First-principles data

## alpha-NaVO2
r2SCAN+U results
mass per unit volume: 4.21 g cm⁻³
decomposition energy ΔE_d (compound minus competing phases): -68 meV/atom

## tetragonal Zr2GeH (I4/mcm)
r2SCAN results
mass per unit volume: 6.85 g cm⁻³
decomposition energy ΔE_d (compound minus competing phases): -30 meV/atom
cohesive energy of the solid: 5.23 eV per atom
density of states at the Fermi level: 0.46 per eV per atom

## monoclinic RbFeF4 (rubidium iron fluoride) (C2/c)
r2SCAN+U results
mass per unit volume: 3.92 g cm⁻³

## tetragonal CrTaO4 (chromium tantalum oxide) (I4_1md)
r2SCAN+U results
mass per unit volume: 7.54 g cm⁻³

## orthorhombic Lu3BiO3 (lutetium bismuth oxide) (Imm2)
r2SCAN results
mass per unit volume: 9.92 g cm⁻³
decomposition energy ΔE_d (compound minus competing phases): 163 meV/atom
cohesive energy of the solid: 6.25 eV per atom

## orthorhombic MgPt3O6 (magnesium platinum oxide) (Cmmm)
r2SCAN+U results
mass per unit volume: 10.46 g cm⁻³

## monoclinic Si3As2P (P2/m)
r2SCAN results
mass per unit volume: 2.65 g cm⁻³
cohesive energy of the solid: 3.97 eV per atom

## orthorhombic MoRe3Co2P3 (molybdenum rhenium cobalt phosphide) (Amm2), no spin
r2SCAN results
mass per unit volume: 12.79 g cm⁻³
cohesive energy of the solid: 5.62 eV per atom
density of states at the Fermi level: 0.489 per eV per atom

## orthorhombic Y2AlSi2 (yttrium aluminum silicide) (Immm)
r2SCAN results
mass per unit volume: 4.26 g cm⁻³
decomposition energy ΔE_d (compound minus competing phases): -14 meV/atom
cohesive energy of the solid: 5.01 eV per atom
density of states at the Fermi level: 0.46 per eV per atom

## orthorhombic MnCrBr4 (manganese chromium bromide) (Fdd2)
r2SCAN+U+rVV10 results
mass per unit volume: 4.46 g cm⁻³

## tetragonal KAc(SO4)2 (P-42m)
r2SCAN results
mass per unit volume: 4.18 g cm⁻³
decomposition energy ΔE_d (compound minus competing phases): 49 meV/atom
cohesive energy of the solid: 5.00 eV per atom

## MnVO4 (P21/c)
r2SCAN+U results
mass per unit volume: 4.91 g cm⁻³
decomposition energy ΔE_d (compound minus competing phases): 36 meV/atom
density of states at the Fermi level: 0.01 per eV per atom

## Na2H2S3O10F2 (P2/c)
r2SCAN+rVV10 results
mass per unit volume: 2.37 g cm⁻³
decomposition energy ΔE_d (compound minus competing phases): 20 meV/atom
cohesive energy of the solid: 4.11 eV per atom

## orthorhombic RbLi5O2F2 (C222)
PBE results
mass per unit volume: 2.77 g cm⁻³
decomposition energy ΔE_d (compound minus competing phases): 90 meV/atom
cohesive energy of the solid: 3.87 eV per atom

## trigonal LiMnIO6 (P312)
r2SCAN results
mass per unit volume: 4.72 g cm⁻³
decomposition energy ΔE_d (compound minus competing phases): 17 meV/atom
cohesive energy of the solid: 3.78 eV per atom

## tetragonal intermetallic VRh2Al2 (P4mm)
PBE results
mass per unit volume: 7.61 g cm⁻³
decomposition energy ΔE_d (compound minus competing phases): 12 meV/atom
cohesive energy of the solid: 5.59 eV per atom
density of states at the Fermi level: 0.37 per eV per atom

## monoclinic AgHgAsS3 (Cc)
PBE results
mass per unit volume: 5.62 g cm⁻³
decomposition energy ΔE_d (compound minus competing phases): 7 meV/atom
cohesive energy of the solid: 2.61 eV per atom
expt.: density = 6.15 g/cm³ (laffittite, calculated from lattice parameters, X-ray)

## OsBe2 (P-62m)
PBE results
mass per unit volume: 10.52 g cm⁻³
cohesive energy of the solid: 5.20 eV per atom
density of states at the Fermi level: 0.39 per eV per atom

## rhombohedral Rb2BaCr2O8 (rubidium barium chromium oxide) (R-3m)
r2SCAN results
mass per unit volume: 4.16 g cm⁻³
decomposition energy ΔE_d (compound minus competing phases): -14 meV/atom
cohesive energy of the solid: 4.92 eV per atom

## tetragonal RbAgMnI4 (rubidium silver manganese iodide) (I-4)
r2SCAN+U results
mass per unit volume: 4.17 g cm⁻³
decomposition energy ΔE_d (compound minus competing phases): 15 meV/atom

## orthorhombic Er3O4Br (Cmcm)
PBE results
mass per unit volume: 7.88 g cm⁻³

## Rb2NaGdF6 (Fm-3m)
PBE results
mass per unit volume: 4.12 g cm⁻³
decomposition energy ΔE_d (compound minus competing phases): 0 meV/atom
cohesive energy of the solid: 4.60 eV per atom

## KOH·2H2O (P4mm)
r2SCAN results
mass per unit volume: 1.89 g cm⁻³
decomposition energy ΔE_d (compound minus competing phases): -2 meV/atom
cohesive energy of the solid: 3.56 eV per atom

## trigonal LiLuP2Se6 (P-31c)
r2SCAN+rVV10 results
mass per unit volume: 4.83 g cm⁻³
decomposition energy ΔE_d (compound minus competing phases): -38 meV/atom
cohesive energy of the solid: 3.81 eV per atom

## Ti2Ta2AlC3 MAX phase
r2SCAN results
mass per unit volume: 8.66 g cm⁻³
cohesive energy of the solid: 7.26 eV per atom
density of states at the Fermi level: 0.53 per eV per atom

## orthorhombic ordered Cs0.75Li0.25Sn (Pmmn)
PBE results
mass per unit volume: 3.99 g cm⁻³
decomposition energy ΔE_d (compound minus competing phases): -3 meV/atom
cohesive energy of the solid: 2.39 eV per atom

## tetragonal intermetallic Lu2MnAu2 (P4/mbm)
r2SCAN results
mass per unit volume: 12.21 g cm⁻³
cohesive energy of the solid: 4.39 eV per atom
density of states at the Fermi level: 0.914 per eV per atom

## monoclinic NbCl4 (niobium chloride) (C2/m)
PBE results
mass per unit volume: 2.46 g cm⁻³
decomposition energy ΔE_d (compound minus competing phases): -11 meV/atom
cohesive energy of the solid: 3.89 eV per atom
expt.: NbCl4 (monoclinic, C2/m): density = 3.2 g/cm³ (298 K)

## orthorhombic MgIn2O4 (magnesium indium oxide) (Imma)
r2SCAN results
mass per unit volume: 6.02 g cm⁻³
decomposition energy ΔE_d (compound minus competing phases): 33 meV/atom
cohesive energy of the solid: 4.69 eV per atom

## monoclinic Li2Si2O5 (C2/c)
r2SCAN results
mass per unit volume: 2.53 g cm⁻³
decomposition energy ΔE_d (compound minus competing phases): 9 meV/atom
cohesive energy of the solid: 5.79 eV per atom
expt.: Li2Si2O5 (phase not stated): density = 2.45 g/cm³ (single crystal)

## KNaBe2F6 (C2/m)
r2SCAN results
mass per unit volume: 2.38 g cm⁻³
cohesive energy of the solid: 4.82 eV per atom

## AgHgCl3 (R3c)
r2SCAN+rVV10 results
mass per unit volume: 5.74 g cm⁻³
decomposition energy ΔE_d (compound minus competing phases): 34 meV/atom
cohesive energy of the solid: 2.31 eV per atom